Q: What does DFT-r2SCAN give for monoclinic CdPb₄S₂Te₃ (space group Cm, No. 8) (pressure: 1 GPa)?
A: The electron effective mass m* is 0.24 m_0.

Q: What does DFT (LDA) give for orthorhombic BaF₄Mg (space group Cmcm, No. 63)?
A: The electron effective mass m* is 0.49 m_0.

Task: estimate the DFT-HSE06 result for rhombohedral IrLiO₆Si₂ (space group R3, No. 146).
Answer: electron effective mass m* 0.63 m_0

Q: What does DFT-r2SCAN give for triclinic Au₃O₆Sc (space group P1̄, No. 2) (remark: doubtful)?
A: The electron effective mass m* is 1.67 m_0.

Task: estimate the DFT-r2SCAN result for cubic Ba₂HgMoO₆ (space group Fm3̄m, No. 225).
Answer: electron effective mass m* 2.65 m_0

Task: estimate the DFT-r2SCAN result for Be2CdZnSe4 (space group I-42m).
Answer: electron effective mass m* 0.18 m_0

Task: estimate the HSEsol result for LiLa2FeO6 (space group R-3) (remark: not the ground state).
Answer: electron effective mass m* 1.53 m_0

Q: What does DFT-PBEsol give for Ca2Ta2O7 (space group Fd-3m) (+2% biaxial strain in the (001) plane, other dimensions held)?
A: The electron effective mass m* is 0.72 m_0.

Task: estimate the r2SCAN+D3(BJ)-ATM result for monoclinic benzene (C₆H₆) (space group P2₁/c, No. 14) ((001) biaxial strain, ε = +3%).
Answer: electron effective mass m* 1.44 m_0

Task: estimate the r2SCAN+D4 result for rhombohedral Al₂Se₄Zn (space group R3̄m, No. 166).
Answer: electron effective mass m* 0.38 m_0

Task: estimate the DFT (LDA) result for orthorhombic ordered Mg₀.₂₅Zn₀.₇₅O (space group Pmc2₁, No. 26) (+4.5% [010]/[001] shear strain).
Answer: electron effective mass m* 0.22 m_0

Q: What does DFT-r2SCAN give for orthorhombic Ba₄BiI₅ (space group Immm, No. 71) (+2.25% [010]/[001] shear strain)?
A: The electron effective mass m* is 0.44 m_0.

Task: estimate the DFT-PBEsol result for rhombohedral O₂RbY (space group R3̄m, No. 166) (+3.38% [112̄0]/[11̄00] shear strain).
Answer: electron effective mass m* 0.58 m_0

Q: What does DFT-PBEsol give for Ti3Si4C7 (space group R3m) (remark: doubtful)?
A: The electron effective mass m* is 0.77 m_0.

Q: What does AM05 give for tetragonal ordered Ga₀.₅Al₀.₅As (space group P4̄m2, No. 115)?
A: The electron effective mass m* is 0.07 m_0.

Task: estimate the DFT-PBEsol result for orthorhombic ordered Zr₀.₅Ti₀.₅O₂ (space group Pmmm, No. 47) (uniaxial [010] strain of +1.2%) (remark: doubtful).
Answer: electron effective mass m* 1.00 m_0